DD-PBE0 + transition-state theory with r²SCAN prefactors predicts that V_O in low-density a-InGaZnO₄ (4.75 g/cm³) (structure 7, 168 atoms per cell) (remark: a learned potential made the glass; not checked against measurements) has a log D (base 10, D in cm²/s) for the +2 charge state at 100 °C of -25.5, a log D (base 10, D in cm²/s) for the +2 charge state at 200 °C of -20.8, a log D (base 10, D in cm²/s) for the +2 charge state at 300 °C of -17.7 and a log D (base 10, D in cm²/s) for the +2 charge state at 400 °C of -15.6.